Ca(H$_2$PO$_4$)$_2$·H$_2$O in No. 2 by r2SCAN+rVV10 => rms displacement along one axis at 298 K (Ca) 0.097 Å, rms displacement along one axis at 298 K (H) 0.171 Å, rms displacement along one axis at 298 K (P) 0.099 Å, rms displacement along one axis at 298 K (O) 0.130 Å
SrCuAs in No. 194 by r²SCAN => rms displacement along one axis at 298 K (Sr) 0.091 Å, rms displacement along one axis at 298 K (Cu) 0.096 Å, rms displacement along one axis at 298 K (As) 0.085 Å
Cu2CdSnSeS3 in Cm by r²SCAN => rms displacement along one axis at 298 K (Cu) 0.137 Å, rms displacement along one axis at 298 K (Cd) 0.125 Å, rms displacement along one axis at 298 K (Sn) 0.098 Å, rms displacement along one axis at 298 K (Se) 0.105 Å, rms displacement along one axis at 298 K (S) 0.105 Å
CaMg$_2$Ga$_2$N$_4$ in No. 8 by r²SCAN => rms displacement along one axis at 298 K (Ca) 0.089 Å, rms displacement along one axis at 298 K (Mg) 0.074 Å, rms displacement along one axis at 298 K (Ga) 0.064 Å, rms displacement along one axis at 298 K (N) 0.075 Å
Co$_2$Pd$_2$O$_7$ in No. 227 by r2SCAN+U => rms displacement along one axis at 298 K (Co) 0.073 Å, rms displacement along one axis at 298 K (Pd) 0.052 Å, rms displacement along one axis at 298 K (O) 0.078 Å
LaAu in No. 62 by r²SCAN => rms displacement along one axis at 298 K (La) 0.106 Å, rms displacement along one axis at 298 K (Au) 0.112 Å
α-P$_3$N$_5$ in No. 15 by r²SCAN => rms displacement along one axis at 298 K (P) 0.058 Å, rms displacement along one axis at 298 K (N) 0.090 Å
orthorhombic antiperovskite Ca$_3$GeO in No. 62 by r²SCAN => rms displacement along one axis at 298 K (Ca) 0.109 Å, rms displacement along one axis at 298 K (Ge) 0.095 Å, rms displacement along one axis at 298 K (O) 0.080 Å